First-principles data

CoPtNi2Si4 in P21/m, monoclinic, biaxially strained by +0.8% in the (001) plane by GGA-PBE => lattice constant a 5.283 Å, lattice constant b 3.408 Å, lattice constant c 11.58 Å, density 7.707 g/cm³, mean distance to the nearest neighbour 2.320 Å, shortest distance from Co to its first shell of neighbours 2.305 Å
ordered WS1.25Te0.75 in Cm, monoclinic, biaxially strained by -1.2% in the (100) plane by PBE+D3(BJ) => hole mass (harmonic mean over directions) 1.767 m_e, energy relative to the unstrained cell 4.253 meV/atom, mean in-plane stress, positive in tension -2.879 GPa
ZrHf2NbN4 in Cmmm, orthorhombic, under uniaxial strain of +2.4% in the [010] direction by GGA-PBEsol => volume 11.4 Å³ per atom
beta-quartz SiO2, biaxially strained by +3% in the (0001) plane by non-SCC DFTB (tight binding) => lowest optical phonon at the zone centre (negative if imaginary) 44.94 cm⁻¹
ordered Sn0.5Si0.5O2 in C2, monoclinic, biaxially strained by -1.2% in the (010) plane by GGA-PBE => hole mass (harmonic mean over directions) 2.348 m_e, energy relative to the unstrained cell 1.342 meV/atom, mean in-plane stress, positive in tension -0.726 GPa
Ti3Nb3Al2C4 in P3m1 by LDA => density of states within about 0.4 eV of the Fermi level 0.324 states/eV per atom
TaCo in P-6m2 by GGA-PBEsol => volume 14.1 Å³ per atom
SnPbZr2O6 in Pmm2, orthorhombic by r²SCAN => mean electron effective mass 0.36 electron masses